[rev-vdW-DF2] α-cristobalite SiO2(101) with a single-silanol density of 4.9 nm⁻², band of the Hf-Cl stretch of Cl bonded to Hf (2 modes per cell) at the reacting site after the step O-HfCl3* + H2Se → O-HfCl2(SeH)* + HCl (earlier: HfCl4 binds at O-H and loses Cl as HCl), 1.6 nm² supercell (remark: not checked against measurements; the product may have lower forms; less sure, as it couples to atoms that were held): infrared intensity I_⊥ (per cell, field perpendicular to the surface plane) = 26 km/mol